Computed values

crystal & symmetry & case & functional & remark & DOS within ~0.2 eV of E$_{F}$ [states/eV per atom] \\
\hline
Zr8Au & I4/mmm & (101) surface, 11.6 Å film & HISS & - & 0.854 \\
D019 Ir$_{3}$W(10$\bar{1}$1) surface & P6$_{3}$/mmc & 9.7 Å thick & HSE06 & doubtful & 0.571 \\
Cu2RhSe4 & P2/m & (001) surface, 17.1 Å film & HSEsol & - & 0.314 \\
PtRh$_{3}$ & P6$_{3}$/mmc & - & r2SCAN+SOC & - & 1.797 \\